Task: estimate the MACE-MPA-0 (machine-learned potential) result for AgInGeSe4 in I-4 (+1.5% uniaxial strain along [001]).
Answer: lowest zone-center optical phonon frequency (negative if imaginary) 45.83 cm-1

Q: What does mTASK give for MgNaBO₃ in P1̄?
A: The computed direct gap E_g,dir is 7.614 eV.